Q: What does HSE06-D3(BJ)//r2SCAN+rVV10 give for the reaction Ca(NMe2)* + F* + HNMe2(g) → Ca(NMe2)2* + HF(g) at a top Ca atom (originally bonded to 7 F) on CaF$_{2}$(111) facet (simulation cell with a 1.52 nm² cross-section parallel to the surface) (remark: not checked against measurements; a state may be metastable)?
A: The ΔE$_{rxn}$ for the ligand-uptake step is 2.06 eV.

Q: What does ωB97M-V//r2SCAN+rVV10 give for the reaction InCl3* + CO(g) → InCl3(CO)* at a top In atom (originally bonded to 5 O) on bare bixbyite In2O3(111) (1.78 nm² cell) (remark: not checked against measurements; a state may be metastable; the last uptake includes an O atom's return to its site)?
A: The ΔE$_{rxn}$ for the ligand-uptake step is 0.27 eV.

Q: What does rev-vdW-DF2//r2SCAN+rVV10 give for the reaction Ga* + DME(g) → Ga(DME)* (DME = 1,2-dimethoxyethane) at a top Ga atom (originally bonded to 5 F) on fivefold site of GaF$_{3}$(01$\bar{1}$2) (simulation cell with a 2.01 nm² cross-section parallel to the surface) (remark: not checked against measurements)?
A: The ΔE$_{rxn}$ for the ligand-uptake step is -1.62 eV.

Task: estimate the ωB97M-V//r2SCAN+rVV10 result for the reaction Ti* + Hdmae(g) → Ti(dmae)* + H* (on O) (dmae = 2-dimethylaminoethoxide) at a top Ti atom (originally bonded to 5 O) on bare r-TiO$_{2}$(110) (r = rutile) (simulation cell with a 1.15 nm² cross-section parallel to the surface) (remark: not checked against measurements; sensitive to the slab's thickness).
Answer: ΔE$_{rxn}$ for the ligand-uptake step -2.40 eV

Task: estimate the rev-vdW-DF2//r2SCAN+rVV10 result for the reaction GaCl3* + CO(g) → GaCl3(CO)* at a top Ga atom (originally bonded to 3 O) on bare (010) face of beta-phase Ga$_{2}$O$_{3}$ (simulation cell with a 1.37 nm² cross-section parallel to the surface) (remark: not checked against measurements; a state may be metastable; the surface is metastable, as it has a lower form).
Answer: ΔE$_{rxn}$ for the ligand-uptake step 0.18 eV

Q: What does RPBE//r2SCAN+rVV10 give for the reaction Hf* + F* + CH3COOH(g) → Hf(CH3COO)* + HF(g) at a top Hf atom (originally bonded to 6 F; already out on the surface, 6.3 Å from its lattice site) on fluorinated monoclinic HfO2(-111), with 18.3 F per nm² (in a rebuilt form of the surface, 1.31 nm² cell) (remark: not checked against measurements; the surface has many rebuilt forms, and lower ones may exist; the surface is metastable, as it has a lower form)?
A: The ΔE$_{rxn}$ for the ligand-uptake step is 0.61 eV.

Q: What does rev-vdW-DF2//r2SCAN+rVV10 give for the reaction Zr(CH3)3* + F* + CH4(g) → Zr(CH3)4* + HF(g) at a top Zr atom (originally bonded to 6 F) on amorphous-phase ZrF$_{4}$ (simulation cell with a 1.39 nm² cross-section parallel to the surface) (remark: not checked against measurements; one site of one small amorphous model)?
A: The ΔE$_{rxn}$ for the ligand-uptake step is 3.51 eV.

Q: What does RPBE//r2SCAN+rVV10 give for the reaction Si(tfac)* + Htfac(g) → Si(tfac)2* + H* (on O) (tfac = trifluoroacetylacetonate) at a top Si atom (originally bonded to 4 O) on amorphous SiO2 with 1.4 free OH per nm² (1.45 nm² cell) (remark: not checked against measurements; a state may be metastable; another Si also takes a fifth neighbour, which the equation doesn't show; one patch of a glass that a learned potential made; the site is in a strained three-membered ring; the surface is metastable, as it has a lower form)?
A: The ΔE$_{rxn}$ for the ligand-uptake step is 0.49 eV.